First-principles data

1. AlN(0001) surface with NH$_{2}$ on 75 % of the outermost Al atoms and NH$_{3}$ on the remaining 25 %, recoil ejection of H from the surface, kick along the outward normal to the H atom, which has 1 H-N bond to the surface and is outermost, 1.00 nm² cell at 0 K, one trajectory after a recoil of 5.737 eV: r2SCAN molecular dynamics upward displacement of the H atom at 1.71 fs 0.53 Å, upward displacement of the H atom at 3.93 fs 1.04 Å, upward displacement of the H atom at 7.95 fs 1.55 Å, upward displacement of the H atom at 14.23 fs 2.05 Å, upward displacement of the H atom at 21.11 fs 2.54 Å, upward displacement of the H atom at 28.25 fs 3.01 Å